First-principles data

- Ru6Al5Si (Cmmm, #65): r²SCAN volume 13 Å³/atom
- Y3ScSb4 (P2/c, #13): r²SCAN+rVV10 volume 28 Å³/atom